When B20 cobalt monosilicide is calculated with r2SCAN, the ρ is 6.88 g/cm3, the E_hull (compound itself excluded from the hull) is -104 meV per atom, the cohesion energy is 5.16 eV per atom and the DOS at E_F is 0.14 per eV per atom. Measurements on it find a density of 6.506 g/cm³ (FeSi type). We ran r2SCAN on Ca₃Au₃In [Pnma, No. 62] and found that its ρ is 8.03 g/cm3, its E_hull (compound itself excluded from the hull) is -6 meV per atom, its cohesion energy is 3.52 eV per atom and its DOS at E_F is 0.43 per eV per atom. We ran r2SCAN on Ni3Ti-type ZrPd₃ and found that its ρ is 10.65 g/cm3, its E_hull (compound itself excluded from the hull) is -140 meV per atom, its cohesion energy is 5.34 eV per atom and its DOS at E_F is 0.19 per eV per atom. We ran r²SCAN+rVV10 on Cu₂ZnSiTeS₃ [P1, No. 1] and found that its ρ is 4.70 g/cm3, its E_hull (compound itself excluded from the hull) is 46 meV per atom and its cohesion energy is 3.83 eV per atom. We ran r2SCAN on K₂MgTe₂ [Ibam, No. 72] and found that its ρ is 3.14 g/cm3, its E_hull (compound itself excluded from the hull) is -24 meV per atom and its cohesion energy is 2.84 eV per atom. When Zr₃Cu₄Ge₂ [P6̄2m, No. 189] is calculated with r2SCAN, the ρ is 7.85 g/cm3, the E_hull (compound itself excluded from the hull) is -16 meV per atom, the cohesion energy is 5.02 eV per atom and the DOS at E_F is 0.36 per eV per atom. When YbMg [Pm-3m] is calculated with r2SCAN, the ρ is 5.71 g/cm3, the cohesion energy is 1.97 eV per atom and the DOS at E_F is 1.165 per eV per atom. We ran r²SCAN+rVV10 on Rb3(SeH)Se [P21/c] and found that its ρ is 3.42 g/cm3, its E_hull (compound itself excluded from the hull) is 40 meV per atom and its cohesion energy is 2.72 eV per atom. When CuMg₃₁O₃₂ [P4/mmm, No. 123] is calculated with r²SCAN0, the ρ is 3.79 g/cm3 and the E_hull (compound itself excluded from the hull) is 5 meV per atom. We ran r²SCAN+rVV10 on Na₂TlSb₄ [Pbam, No. 55] and found that its ρ is 5.70 g/cm3, its E_hull (compound itself excluded from the hull) is 42 meV per atom, its cohesion energy is 2.47 eV per atom and its DOS at E_F is 0.18 per eV per atom. We ran r2SCAN on KCdAsO₄ [Pnma, No. 62] and found that its ρ is 4.77 g/cm3, its E_hull (compound itself excluded from the hull) is 7 meV per atom and its cohesion energy is 3.91 eV per atom. When Cs₄SrBr₆ [R3̄c, No. 167] is calculated with r²SCAN+rVV10, the ρ is 3.92 g/cm3, the E_hull (compound itself excluded from the hull) is 11 meV per atom and the cohesion energy is 3.43 eV per atom. When Hg₃Te₂Se [Cc, No. 9] is calculated with r²SCAN+rVV10, the ρ is 7.92 g/cm3, the E_hull (compound itself excluded from the hull) is 13 meV per atom, the cohesion energy is 1.84 eV per atom and the DOS at E_F is 0.01 per eV per atom. When rutile chromium dioxide [P4₂/mnm, No. 136] is calculated with r2SCAN, the ρ is 4.94 g/cm3, the cohesion energy is 5.24 eV per atom and the DOS at E_F is 0.141 per eV per atom. When it is measured, the density is 4.89 g/cm³ (rutile, X-ray density) and the cohesive energy is 5.16 eV per atom. We ran r2SCAN on La2Ti3O9 [Pmmm] and found that its ρ is 5.35 g/cm3, its E_hull (compound itself excluded from the hull) is 25 meV per atom and its cohesion energy is 6.94 eV per atom. When Sc₂Se₂S [C2/m, No. 12] is calculated with r²SCAN+rVV10, the ρ is 4.08 g/cm3, the E_hull (compound itself excluded from the hull) is 7 meV per atom and the cohesion energy is 5.43 eV per atom.